{"compound": "YGeBi", "space_group": "Cmcm", "method": "TM", "remark": "doubtful", "density of states N(E) averaged over approximately E_F ± 0.4 eV [states/eV per atom]": 0.365}
{"compound": "In₃Au₈", "space_group": "C2/m, monoclinic", "system": "tin at the indium position (next to 11 Au and 1 In), 1 in 9", "method": "r2SCAN+SOC", "density of states N(E) averaged over approximately E_F ± 0.4 eV [states/eV per atom]": 0.281}
{"compound": "HfV2Ga4", "space_group": "I4/mmm", "method": "r²SCAN", "density of states N(E) averaged over approximately E_F ± 0.4 eV [states/eV per atom]": 0.425}
{"compound": "ZrTiCuS₄", "space_group": "Imma, orthorhombic", "system": "neutral missing titanium atom, 28-atom cell", "method": "WC", "density of states N(E) averaged over approximately E_F ± 0.4 eV [states/eV per atom]": 0.236}
{"compound": "Pd₅CoAs", "space_group": "P4/mmm, tetragonal", "system": "neutral missing arsenic atom, 28-atom cell", "method": "PBEsol", "density of states N(E) averaged over approximately E_F ± 0.4 eV [states/eV per atom]": 0.996, "net spin magnetic moment per cell [μ_B]": 0.000, "maximum atom-resolved spin moment [μ_B]": 2.215}
{"compound": "Ca5Al4", "space_group": "C2/m", "system": "Si substituting for Al (next to 1 Al), 1 in 16", "method": "LDA", "density of states N(E) averaged over approximately E_F ± 0.4 eV [states/eV per atom]": 0.730}
{"compound": "LaNiO3", "space_group": "R-3c", "system": "Pd substituting for Ni, 1 in 8", "method": "PBEsol", "density of states N(E) averaged over approximately E_F ± 0.4 eV [states/eV per atom]": 0.388}
{"compound": "Bi₄Ba₃O₁₂", "space_group": "Im3̄, cubic", "system": "neutral missing barium atom, 38-atom cell", "method": "HSE03", "density of states N(E) averaged over approximately E_F ± 0.4 eV [states/eV per atom]": 0.058}
{"compound": "Sc₄As₃Se", "space_group": "Cmmm, orthorhombic", "system": "iodine at the selenium position, 1 in 4", "method": "PBEsol", "density of states N(E) averaged over approximately E_F ± 0.4 eV [states/eV per atom]": 0.309}
{"compound": "AlFe₂Ba₃O₉", "space_group": "P3̄m1, trigonal", "system": "calcium at the barium position (site 2 of 2), 1 in 9", "method": "PBEsol", "density of states N(E) averaged over approximately E_F ± 0.4 eV [states/eV per atom]": 0.273, "spin polarization near E_F [%]": 3.48, "net spin magnetic moment per cell [μ_B]": 20.45, "maximum atom-resolved spin moment [μ_B]": 2.738}
{"compound": "Pt₃BaAs", "space_group": "C2/c, monoclinic", "system": "palladium at the platinum position (9-fold site), 1 in 18", "method": "PBEsol", "density of states N(E) averaged over approximately E_F ± 0.4 eV [states/eV per atom]": 0.449}
{"compound": "Hf3ZrRh2", "space_group": "P4mm", "system": "Ta substituting for Hf (next to 5 Hf, 4 Rh and 4 Zr), 1 in 12", "method": "HSE06", "density of states N(E) averaged over approximately E_F ± 0.4 eV [states/eV per atom]": 0.524}
{"compound": "Ni₄BaO₈", "space_group": "R3̄m, rhombohedral", "method": "r2SCAN+rVV10", "remark": "doubtful: the average over energy may be far from the value at the Fermi level itself, and can even change the other way", "density of states N(E) averaged over approximately E_F ± 0.4 eV [states/eV per atom]": 0.400, "spin polarization near E_F [%]": 13.60}
{"compound": "GaCu₂AuSc₄", "space_group": "R3̄m, rhombohedral", "system": "silver at the gold position, 1 in 4", "method": "r2SCAN+SOC", "density of states N(E) averaged over approximately E_F ± 0.4 eV [states/eV per atom]": 0.663}
{"compound": "PtPd₇W₂Mo₂", "space_group": "Pmm2, orthorhombic", "method": "PBEsol", "density of states N(E) averaged over approximately E_F ± 0.4 eV [states/eV per atom]": 0.595, "alloy formation enthalpy from the Pmmn parent compounds MoWPt₄ and MoWPd₄ [meV/atom]": -5.856}
{"compound": "NbHf₄C₅", "space_group": "C2/m, monoclinic", "method": "PBEsol", "remark": "doubtful: it relaxed to a cell whose proportions differ from the given one's by over 8%", "density of states N(E) averaged over approximately E_F ± 0.4 eV [states/eV per atom]": 0.217}
{"compound": "Cu₂NiCo₂Ru₃", "space_group": "C222, orthorhombic", "system": "platinum at the ruthenium position (next to 4 Co, 4 Cu and 4 Ru), 1 in 12", "method": "TASK", "density of states N(E) averaged over approximately E_F ± 0.4 eV [states/eV per atom]": 0.969, "spin polarization near E_F [%]": -26.91, "net spin magnetic moment per cell [μ_B]": 28.68, "maximum atom-resolved spin moment [μ_B]": 2.072}
{"compound": "Ru4Pt2CoNiAl8", "space_group": "I4/mmm", "method": "PBEsol+SOC", "density of states N(E) averaged over approximately E_F ± 0.4 eV [states/eV per atom]": 0.388, "maximum atom-resolved spin moment [μ_B]": 0.560, "largest magnitude of the atomic orbital moment μ_L [μ_B]": 0.029, "alloy formation enthalpy from the P4/mmm parent compounds Ru₂PtCoAl₄ and Ru₂PtNiAl₄ [meV/atom]": -1.577}
{"compound": "AuPd", "space_group": "C2/m, monoclinic", "system": "copper at the gold position, 1 in 18", "method": "r²SCAN", "density of states N(E) averaged over approximately E_F ± 0.4 eV [states/eV per atom]": 0.834}
{"compound": "Ti2NiB2", "space_group": "P4/mbm", "system": "Al substituting for Ni, 1 in 8", "method": "r²SCAN", "density of states N(E) averaged over approximately E_F ± 0.4 eV [states/eV per atom]": 0.534}
{"compound": "D022 Al₃V", "system": "manganese at the aluminum position (site 1 of 2), 16.7% Mn", "method": "PBEsol+SOC", "density of states N(E) averaged over approximately E_F ± 0.4 eV [states/eV per atom]": 0.799, "net spin magnetic moment per cell [μ_B]": 3.583, "maximum atom-resolved spin moment [μ_B]": 2.906, "largest magnitude of the atomic orbital moment μ_L [μ_B]": 0.021}
{"compound": "L10 PtCo", "system": "lead at the cobalt position, 1 in 16", "method": "HSE06", "remark": "doubtful: the cells may be in different spin or electronic states, so their differences needn't come from the stated change", "density of states N(E) averaged over approximately E_F ± 0.4 eV [states/eV per atom]": 0.344, "spin polarization near E_F [%]": -35.58, "net spin magnetic moment per cell [μ_B]": 37.08, "maximum atom-resolved spin moment [μ_B]": 2.428}
{"compound": "GaAu₂MgBa", "space_group": "I4̄m2, tetragonal", "system": "indium at the gold position, 1 in 10", "method": "AM05", "density of states N(E) averaged over approximately E_F ± 0.4 eV [states/eV per atom]": 0.527}
{"compound": "Sc3Se2S2", "space_group": "P-1", "method": "r²SCAN", "density of states N(E) averaged over approximately E_F ± 0.4 eV [states/eV per atom]": 0.301}
{"compound": "Sr3Zn3Al", "space_group": "P-1", "method": "HSE12", "density of states N(E) averaged over approximately E_F ± 0.4 eV [states/eV per atom]": 0.524}
{"compound": "AlSc₂N", "space_group": "P6₃/mmc, hexagonal", "method": "r2SCAN+SOC", "density of states N(E) averaged over approximately E_F ± 0.4 eV [states/eV per atom]": 0.507}
{"compound": "TlWOBr₄", "space_group": "C2/m, monoclinic", "system": "neutral missing bromine atom (site 2 of 2), 28-atom cell", "method": "HSE06", "density of states N(E) averaged over approximately E_F ± 0.4 eV [states/eV per atom]": 0.407}
{"compound": "MnAgSe₂", "space_group": "P3̄m1, trigonal", "method": "LDA", "density of states N(E) averaged over approximately E_F ± 0.4 eV [states/eV per atom]": 0.404, "spin polarization near E_F [%]": 78.76, "maximum atom-resolved spin moment [μ_B]": 4.205}
{"compound": "Al₂CoRu", "space_group": "P4/mmm, tetragonal", "method": "r2SCAN-L", "density of states N(E) averaged over approximately E_F ± 0.4 eV [states/eV per atom]": 0.656}
{"compound": "ordered Ta₀.₅Nb₀.₅Mo₃", "space_group": "P4/mmm, tetragonal", "system": "neutral niobium-on-tantalum antisite defect, 32-atom cell", "method": "r2SCAN+SOC", "density of states N(E) averaged over approximately E_F ± 0.4 eV [states/eV per atom]": 0.495}
{"compound": "Sc2AgGa2", "space_group": "P4/mbm", "system": "neutral H interstitial, 30-atom cell", "method": "HSE06", "density of states N(E) averaged over approximately E_F ± 0.4 eV [states/eV per atom]": 0.443}
{"compound": "MoV₅", "space_group": "P3̄m1, trigonal", "method": "r2SCAN+SOC", "density of states N(E) averaged over approximately E_F ± 0.4 eV [states/eV per atom]": 1.348}